Calculated properties

compound, symmetry, functional, remark, bulk modulus K [GPa]
RuNiMgGa, #216, PET-OMat-S (machine-learned potential), -, 147
TiVS4, P2/m, r²SCAN+D3(BJ), -, 43
Sc2Co2MnFeGe4, #21, MACE-MPA-0 (machine-learned potential), not the ground state, 117
Mg2NBr, R-3m, DFT-PBEsol, -, 82
PbTiSe3, #2, PET-MAD-S 1.6 (machine-learned potential), -, 28
Sr4NiPtZn2N2, I4/mmm, DFT-PBEsol, -, 65
BaRu2GeAs, I4mm, DFT-PBEsol, -, 78
BaSc2Ag3, #123, DFT-HSE06, -, 54
GaAlAsSb, #156, DFT-r2SCAN, -, 63
I8BrCl3, #1, r²SCAN+D3(BJ), doubtful: it relaxed to a cell whose proportions differ from the given one's by over 8%, 9
NbPd2, #71, DFT-r2SCAN, -, 213
Heusler TiNi2In, -, PET-OMAD-S (machine-learned potential), -, 156
Cs2MoCl5, #123, HISS, not the ground state, 12
Li6AsSb, #187, DFT-PBEsol, -, 33
Mn3Pb, #221, HISS, not the ground state, 47
PbSn4O9, #5, MACE-MPA-0 (machine-learned potential), doubtful: the cell is unstable against strain in DFT, 75
Mo3Cu, Cmmm, DFT-r2SCAN, -, 234
AgMgInS3, #8, PET-OMat-S (machine-learned potential), -, 51
Pb3CdSeTe3, #38, HISS, -, 29
MgPt4PdSb, #123, DFT-PBEsol, -, 186
Hg4Zn2SeTe5, #8, DFT-PBEsol, -, 45
ZnPbSn2S2Se2, #10, PET-OMAD-S (machine-learned potential), -, 54
MgV2S5O, Cm, DFT-PBEsol, -, 33
VMo3, #225, DFT-r2SCAN, -, 257